Computed values

compound & symmetry & case & functional & remark & result \\
\hline
tetragonal Ta5Cr & P4/mmm & - & MACE-MPA-0 (machine-learned potential) & - & formation energy per atom 0.02 eV per atom \\
La2ZnTiO6 & R-3 & - & HSE06 & - & formation energy per atom -3.11 eV per atom \\
orthorhombic LaYInGe & Amm2 & - & SCAN+rVV10 & - & N(E) within ~0.4 eV of E_F 0.694 states/eV per atom \\
tetragonal ordered Ga0.2Al0.8N & I4/m & +1% uniaxial deformation along [001] & LDA & - & theoretical minimum direct band gap 3.578 eV \\
monoclinic aluminium vanadate & P2/c & - & PBEsol & doubtful & m_h* (harmonic average over directions) 0.981 mₑ \\
trigonal SrPtTeO6 & P312 & (0001) biaxial strain, ε = -4.5% & PBEsol & - & strain energy 48.86 meV atom⁻¹; mean in-plane stress σ_∥ (positive = tensile) -12.46 GPa \\
cubic Mg2Cu6C & Fm-3m & - & LDA & doubtful & N(E) within ~0.2 eV of E_F 0.327 states/eV per atom \\
PdMgF6 & R-3 & on the lattice of PdZnF6 & DD-RSH-CAM & - & theoretical energy gap 7.80 eV \\
monoclinic ScRhAu4 & C2/m & - & PBEsol & - & ⟨d⟩ from the Rh site to its 12 NNs 2.858 Å \\
tetragonal Cd2ZnSTe2 & I-4m2 & - & HSE06 & - & theoretical minimum direct band gap 1.523 eV \\
rhombohedral In2Al5P3As4 & R3m & - & r2SCAN & - & formation energy per atom -0.56 eV per atom \\
rhombohedral Li2AgBiCl6 & R3 & - & PBEsol & - & elastic tensor component C13 19.32 GPa; elastic tensor component C33 38.16 GPa; elastic tensor component C44 8.35 GPa; ν_VRH 0.350; polycrystalline P-wave velocity 3.158 km s⁻¹; aggregate shear-wave velocity V_S 1.518 km s⁻¹ \\
rhombohedral MgSc2HfO6 & R3 & - & MACE-MPA-0 (machine-learned potential) & - & B_0 154 GPa \\
rhombohedral Li2CdZnAs2 & R3m & - & LDA & without LO-TO splitting & highest Γ-point phonon frequency 355 cm-1 \\
MnPtCl6 & R-3 & - & LDA & - & theoretical energy gap 0.94 eV \\
trigonal GaB2Sb3 & P3m1 & - & PBEsol & - & B_0 78 GPa \\